When Ca substituting for Zr neighboring F substituting for O (Ca_Zr–F_O) in baddeleyite (ZrO₂) (charge 0, spin 1/2, on the O site with 3 Zr at a mean 2.09 Å, about C1 symmetry, nucleus: F with 2 Zr at 2.11 to 2.25 Å and 1 Ca at 2.23 Å, part of the defect, 2.95 Å from the atom with the most spin) is calculated with r²SCAN on HSE06 geometries (remark: this charge is never the stable one; in a test radical the isotropic part was over 25% off the all-electron value), the isotropic ¹⁹F hyperfine coupling constant is -0.38 MHz and the ¹⁹F dipolar hyperfine coupling T (A∥ = A_iso + 2T) is 2.97 MHz.

We ran PBEsol on HSE06 geometries on F substituting for O neighboring a missing Mg atom (F_O–V_Mg) in rock-salt MgO (charge +2, spin 3/2, about C2v symmetry, nucleus: F with 5 Mg at 2.09 to 2.18 Å, part of the defect, 3.05 Å from the atom with the most spin) (remark: HSE06, which gave the structure, may spread the hole too far; in a test radical the isotropic part was over 25% off the all-electron value) and found that its isotropic ¹⁹F hyperfine coupling constant is -3.52 MHz and its ¹⁹F dipolar hyperfine coupling T (A∥ = A_iso + 2T) is -0.99 MHz.

We ran PBEsol on HSE06 geometries on F on O's site next to N on O's site in rutile SnO2 [P42/mnm] (charge +1, spin 1/2, about C2v symmetry, nucleus: F with 3 Sn at 2.16 to 2.24 Å, part of the defect, 2.66 Å from the atom with the most spin) (remark: in a test radical the isotropic part was over 25% off the all-electron value) and found that its isotropic ¹⁹F hyperfine coupling constant is -31.9 MHz and its ¹⁹F dipolar hyperfine coupling T (A∥ = A_iso + 2T) is 3.86 MHz.

We ran PBEsol on HSE06 geometries on F substituting for O neighboring N substituting for O (F_O–N_O) in α-Al₂O₃ [R3̄c] (charge +1, spin 1/2, about C1 symmetry, nucleus: F with 3 Al at 1.89 to 2.16 Å, part of the defect, 2.66 Å from the atom with the most spin) (remark: in a test radical the isotropic part was over 25% off the all-electron value) and found that its isotropic ¹⁹F hyperfine coupling constant is -13.0 MHz and its ¹⁹F dipolar hyperfine coupling T (A∥ = A_iso + 2T) is 2.78 MHz.